Simulation summary

formula  space group  method  result
barium magnesium germanide (BaMg2Ge2)  I4/mmm  r2SCAN meta-GGA  Ge–Ge nearest-neighbor distance 2.64 Å; shortest Mg–Ge distance 2.78 Å; shortest Ba–Ge distance 3.55 Å
BaPtCuIn5 intermetallic  Imm2  r2SCAN meta-GGA  unscreened Drude ħω_p 4.44 eV; lowest principal unscreened plasma frequency 3.82 eV; lowest plasmon energy ħω_pl 11.24 eV; localized surface plasmon resonance quality factor −ε1/ε2 at 633 nm 0.45; solar absorptivity of the opaque material 34 %; fraction of daylight transmitted by a 10-nm-thick film 21 %
rubidium protactinium tungsten oxide (Rb2PaWO6)  Fm-3m  r2SCAN meta-GGA  site-projected magnetic moment of Pa 0.18 μ_B; site-projected magnetic moment of W 0.36 μ_B
LiSrSeCl  R-3m  r²SCAN+rVV10  shortest Li–Se distance 2.56 Å; shortest Sr–Cl distance 2.87 Å
Ac6TeO12  R-3  r²SCAN shifted to the HSE06 gap  direct absorption onset at α = 1 μm⁻¹ 4.41 eV; calculated optical absorption onset relative to Eg 0.30 eV; direct absorption onset at α = 10 μm⁻¹ 5.30 eV; direct absorption coefficient at 589 nm 0.00 per μm; ideal solar cell efficiency η (thickness L = 0.5 μm, direct absorption) 0.0 %
SrCu4Si  Cmmm  r2SCAN meta-GGA  per-atom electron population of the occupied Cu(3d) states 9.8; centroid of the occupied Cu 3d PDOS (EF = 0) -3.22 eV; per-atom electron population of the occupied Si(3p) states 3.7; centroid of the occupied Si 3p PDOS (EF = 0) -3.50 eV
ZrTaNb4 intermetallic  C2/m  r2SCAN meta-GGA  Re εr at 633 nm wavelength -5.0; imaginary part of the relative permittivity at 633 nm 15
Th3Tl5 intermetallic  Cmcm  r2SCAN meta-GGA  ε″ (interband, 3 eV) 13; ε″ (interband, 5 eV) 10